First-principles data

## cassiterite (SnO<sub>2</sub>), Sn-site Fe, charge +1, spin 3/2, about D2h symmetry, nucleus: Sn with 6 O at 2.04 to 2.12 Å, 3.17 Å from the atom with the most spin, mean of 2 alike
PBEsol on HSE06 geometries results
remark: the ground state is unsure; the isotropic part lacks core polarization
¹¹⁹Sn isotropic hyperfine parameter: -76.0 MHz
¹¹⁹Sn dipolar hyperfine coupling T (A∥ = a<sub>iso</sub> + 2T): -4.80 MHz

## H-covered Si(001)-2×1, reaction SnH4(g) + H* → SnH3* + H2(g) (exchange with a surface group; the molecule's Sn atom gives one of its own H atoms to the leaving group, and takes the surface's) at a surface Si atom, 2.36 nm² cell
transition-state theory on ωB97M-V//r²SCAN+rVV10 with a CCSD(T) cluster correction results
remark: not checked against measurements
decadic logarithm of the rate per available site in 1/s, from the gas phase over the barrier, at 1 Torr and 400 °C: -9.4
decadic logarithm of the rate per available site in 1/s, from the gas phase over the barrier, at 1 Torr and 600 °C: -6.1
decadic logarithm of the rate per available site in 1/s, from the gas phase over the barrier, at 1 Torr and 800 °C: -3.9
decadic logarithm of the rate per available site in 1/s, from the gas phase over the barrier, at 1 Torr and 1000 °C: -2.4
log10 of the rate coefficient in s⁻¹ for crossing the barrier out of the adsorbed state at 400 °C: -1.8
log10 of the rate coefficient in s⁻¹ for crossing the barrier out of the adsorbed state at 600 °C: 1.9